Within r²SCAN+rVV10, the band of the rock of CH3 bonded to C (mixed with the twist of CH2 bonded to C and Ir; twist of CH2 bonded to C and Zn; the highest in wavenumber of 3 such; 2 modes per cell) at the reacting site before the step ZnEt* → Zn* + Et* (earlier: ZnEt2 dissociates at its bond to Et) on pristine Ir(111) (cell covering 1.0 square nanometres) (remark: not checked against measurements; noisy force constants) is found to have an infrared intensity I⊥ (per cell, field perpendicular to the surface plane) of 0.0 km/mol.
Within TASK on r²SCAN geometries, rutile GeO2 (P42/mnm) with Ti on 2.08% of the Ge sites (7.5×10²⁰ cm⁻³) (periodic array of neutral dopants, at the undoped r2SCAN lattice, no spin-orbit coupling) (remark: not checked against measurements) is found to have a first moment of the lowest Ti d conduction-band level above the VBM of 3.73 eV, an E_min(Ti d, CB) − E_VBM of 3.64 eV, a maximum energy of the lowest Ti d-derived band within the conduction band above E_VBM of 3.81 eV, a fractional occupation of the lowest Ti d level in the CB of 0.0 % and a Ti-projected weight of the lowest Ti d state in the conduction band of 86 %.
A Pt-on-Hf substitution in ordered Hf0.5Zr0.5O2 (Cmmm) was studied in hybrid DFT (HSE06) (remark: spin-orbit coupling matters here, and is left out; less sure for a partly filled d or f shell; the host's gap may be too narrow), where its (+/2+) charge transition level above the VBM equals 0.32 eV, its (+/2+) charge transition level below the CBM equals 5.04 eV, its (0/+) charge transition level above the VBM equals 0.83 eV, its (0/+) charge transition level below the CBM equals 4.53 eV, its (4−/2−) charge transition level above the VBM equals 3.97 eV and its (4−/2−) charge transition level below the CBM equals 1.39 eV.
Within r²SCAN on HSE06 geometries, a Rh-on-Si substitution in β-Si3N4 (charge -1, spin 1, about C1 symmetry, nucleus: Si with 4 N at 1.66 to 1.75 Å, 3.11 Å from the atom with the most spin) is found to have a net spin within the atom's Voronoi cell of 0.015 electrons.
Within DFT (r2SCAN), a Zn atom (bonded to 4 O at 1.94 to 2.03 Å) in amorphous oxide of Ga and Zn in the atomic ratio 1:1 (melt-quench model no. 5, without defects) (remark: such values missed their lab check; a learned potential made the glass; the sign means little, as η is near 1) is found to have a zinc-67 quadrupolar coupling C_Q of -16.7 MHz and an EFG asymmetry parameter η of 0.99.
Within DD-r²SCAN, Mg on Si's site in 3C-SiC (F-43m) (net spin 3 μB at charge +1 and 2 μB at charge 0) (remark: such values missed their lab check) is found to have a photoluminescence linewidth at 0 K for recombination of a conduction-band electron with the defect in charge state +1 of 0.40 eV.
the homogeneous gas reaction in which Co(CH2CHCH2)(CO)2 oxidatively adds CH3OH to afford CoH(CH2CHCH2)(CH3O)(CO)2 was studied in transition-state theory with Eckart tunneling on PW6B95-D3(BJ)//ωB97X-D3(BJ) (remark: the same calculation in ωB97M-V missed its lab check on rates; may be far slower at low pressure), where its log10 of the high-pressure-limit rate constant (cm³ molecule⁻¹ s⁻¹) at 100 °C equals -34.9, its log10 of the high-pressure-limit rate constant (cm³ molecule⁻¹ s⁻¹) at 200 °C equals -30.7, its log10 of the high-pressure-limit rate constant (cm³ molecule⁻¹ s⁻¹) at 300 °C equals -27.9 and its log10 of the high-pressure-limit rate constant (cm³ molecule⁻¹ s⁻¹) at 400 °C equals -25.9.
Within harmonic transition-state theory on RPBE//rev-vdW-DF2, the surface reaction Hf(NH)Br3_ads → Hf(NH)Br2_ads + Br_ads on HfN(100), Hf/N termination is found to have a log10 kf(200 °C) in s⁻¹ of 5.9, a log10 kf(300 °C) in s⁻¹ of 7.1, a log10 kf(400 °C) in s⁻¹ of 7.9 and a log10(k_rev/s⁻¹) at 300 °C, per site at unit coverages of 9.6.